DFT results

[HSE06 (relaxed in HSE06)] fluorine incorporated in place of oxygen in an amorphous InGaZnO4 network quenched at 3 kelvin per picosecond, O position, pre-defect bond distances (Å): 1.96 (Zn), 2.02 (Ga), 2.19 (In), 2.26 (In) (remark: a learned potential made the glass; not checked against measurements; one site in one model): O-vacancy filling reaction energy vs. ½F2 (q_empty = 0, q_filled = +1, EF at CBM, favorable below zero) = -4.67 eV